Computed values

Q³ α-cristobalite SiO<sub>2</sub>(101) surface (4.9 SiOH nm⁻²), loss peak (mostly the antisymmetric C-H stretch of CH3 bonded to Si) in the infrared difference spectrum (after less before, reacting groups only, field normal to the surface, 20 cm-1 line width) of the step O-SiMe3* + WF6 → O-WF5* + SiMe3F (earlier: SiMe3(NMe2) binds at O-H and loses NMe2 as HNMe2), cell covering 1.6 square nanometres by r2SCAN+rVV10 (remark: such values missed their lab check in r2SCAN+rVV10; the product may have lower forms) -> wave number (harmonic) 3097 cm-1
the reaction Rh(acac)(cod)* → Rh(cod)* + acac* on Rh(211) precovered with 11.2 B per nm², 1.78 nm² cell, acac: acetylacetonate, cod: 1,5-cyclooctadiene by harmonic transition-state theory on optB88-vdW//rev-vdW-DF2 (remark: the same calculation in rev-vdW-DF2 missed its lab check on clean surfaces' barriers; may be too fast, as any rise to the separated fragments isn't counted) -> base-10 logarithm of the reactive sticking coefficient at 300 °C 0.0
c-boron nitride, H–vacancy complex (H<sub>i</sub>–v<sub>B</sub>), charge -1, spin 1/2, about Cs symmetry, nucleus: B with 4 N at 1.52 to 1.58 Å, 1.52 Å from the atom with the most spin by DD-PBE0 on HSE06 geometries -> a<sub>iso</sub>(¹¹B) -18.6 MHz, dipolar hyperfine coupling T of ¹¹B (A∥ = a<sub>iso</sub> + 2T) 2.58 MHz, C<sub>Q</sub>(¹¹B) 0.44 MHz, Voronoi atomic spin population ρ -0.008 electrons
amorphous 1:4:1 indium-gallium-zinc oxide, Zn atom (bonded to 4 O; 3.65 Å from the defect) at an O vacancy with one H 3.1 Å away (charge -1; as H on metal; the missing O was bonded to 3 Ga; the metals nearest to the vacant site are Ga at 1.6 Å, Ga at 2.3 Å, Ga at 2.6 Å, Ga at 3.0 Å and Zn at 3.2 Å) by HSE06 on r2SCAN geometries (remark: such values missed their lab check; a learned potential made the glass; it may ionize in a larger cell; metals trap two of the electrons, and in HSE06 such forms are almost never as stable as charge +1; includes a lasting rearrangement of the glass) -> ⁶⁷Zn NMR quadrupolar coupling parameter C_Q -11.2 MHz
YAl3N4 in Cm, Bi on Al's site, an ordered alloy, on the 2a site with 4 N neighbours at a mean 1.96 Å, in the growth that favours it most, with chemical potentials relative to the elements of 0 eV for Bi and -2.23 eV for Al by r2SCAN with HSE06 band edges (remark: the host itself is unstable; the chemical potentials are unsure; not checked against measurements) -> formation energy E<sub>f</sub> of the defect with charge +2 for a Fermi level at the top of the valence band 0.48 eV, formation energy E<sub>f</sub> of the defect with charge +1 for a Fermi level at the top of the valence band 1.32 eV, formation energy E<sub>f</sub> of the defect with charge 0 for a Fermi level at the top of the valence band 2.81 eV, formation energy E<sub>f</sub> of the defect with charge -1 for a Fermi level at the top of the valence band 5.61 eV, formation energy E<sub>f</sub> of the defect with charge -2 for a Fermi level at the top of the valence band 8.44 eV, formation energy E<sub>f</sub> of the defect with charge -3 for a Fermi level at the top of the valence band 12.39 eV
aqueous Sn-O scission with HCl as the etching species (SnF<sub>3</sub>-OSn(OH)<sub>3</sub> cluster for SnO<sub>2</sub>), microsolvated by 3 additional H2O, c(preassociated etchant) = 1 mol/L, entering ligand first adds to the metal center by ωB97M-V/C-PCM//B3LYP-D4 (remark: this method missed its lab check; the metal has fewer neighbors than in many solids, so may react far more easily than its film; the metal may hold too few waters; ωB97M-V's barriers on metals are below measured ones; forms with a further bridge, which can be much lower, were left out) -> ΔG‡(25 °C, largest rise from reactants or any earlier minimum) 73.2 kJ/mol, log10(k<sub>Eyring</sub>/s⁻¹) per bond at 25 °C with 1 mol/L pre-associated etchant 0.0
amorphous In-Zn oxide (In:Zn = 1:1), O atom (bonded to 3 In and 1 Zn; 2.80 Å from the defect) at interstitial H (charge +1; as a hydroxyl; nearest metals Zn at 2.3 Å, Zn at 2.3 Å, Zn at 2.6 Å, In at 2.6 Å and In at 2.8 Å) by LAK on r2SCAN geometries (remark: such values missed their lab check; a learned potential made the glass) -> ¹⁷O quadrupole coupling constant (C_Q) -3.22 MHz
rock salt AlN with Fe on 4.17% of the cation sites, stress-free, one quasi-random Al46Fe2N48 cell by LDA (remark: the same calculation in r2SCAN+rVV10 missed its lab check) -> relative energy (wurtzite phase = 0) 157.0 meV per formula unit
Ti at the coincidence interface of Rh(111) with Ti(0001), 1 solute per 1.00 nm², 16:13 surface unit cell match, twist angle 13.9°, Ti strain 1.6% and 1.6% by r2SCAN (remark: this method missed its lab check; an idealized interface, with no sites tried inside the Ti; the conductor would break within itself first) -> Rice-Wang strengthening energy per solute atom (positive = strengthening, negative = embrittling), solute remaining on the Ti surface 3.21 eV, ΔW<sub>sep</sub> (solute on the Ti fracture surface) 0.51 J/m2
Al<sub>2</sub>SbAs in P-4m2, tetragonal, H incorporated on the As sublattice, ordered alloy, under the most favorable growth conditions for the defect, Δμ_H = -0.71 eV and Δμ_As = -1.22 eV relative to the elemental phases by r2SCAN+rVV10 with HSE06 band edges (remark: not checked against measurements) -> formation energy E<sub>f</sub> of the defect with charge 0 for a Fermi level at the top of the valence band 2.89 eV, formation energy E<sub>f</sub> of the defect with charge -1 for a Fermi level at the top of the valence band 4.18 eV, defect formation energy at mid-gap 2.89 eV
bare Ir(111), band of the antisymmetric C-H stretch of CH3 bonded to N (the highest in wavenumber of 3 such; one mode per cell) at the reacting site after the step Hf(NMe2)4 → Hf(NMe2)3* + NMe2*, 1.0 nm² cell by rev-vdW-DF2 (remark: such values missed their lab check in r2SCAN+rVV10; the product may have lower forms) -> wave number (harmonic) 3040 cm-1
fluorite calcium difluoride, interstitial Co diffusion, path: the lowest for long-range travel, charge +1 by r2SCAN (remark: not checked against measurements) -> migration energy 1.81 eV, volume of migration, defined as +∂E<sub>m</sub>/∂p 14.3 Å^3